DFT results

OFR2 run on Ca₄Ag₁₆Bi₃Sb (space group P-43m) finished: ΔH_mix relative to CaAg₄Bi (F-43m) and CaAg₄Sb (F-43m) = -0.878 meV/atom